Computed values

crystal	space group	theory	remark	result
Mg2SrUO6	R-3	MACE-MPA-0 (machine-learned potential)	-	polycrystalline shear modulus in the Voigt-Reuss-Hill approximation 48.45 GPa; Hill Young's modulus EH 127.1 GPa; single-crystal elastic constant C11 183.8 GPa; single-crystal elastic constant C12 75.56 GPa; single-crystal elastic constant C13 68.61 GPa; single-crystal elastic constant C33 221.1 GPa
EuCu2Al	R-3m	HSE06	doubtful: differences from other cells or methods may come from unequal k-meshes, smearings or other settings	polycrystalline shear modulus in the Voigt-Reuss-Hill approximation 24.05 GPa; Hill Young's modulus EH 62.39 GPa; single-crystal elastic constant C11 118.0 GPa; single-crystal elastic constant C12 50.69 GPa; single-crystal elastic constant C44 14.07 GPa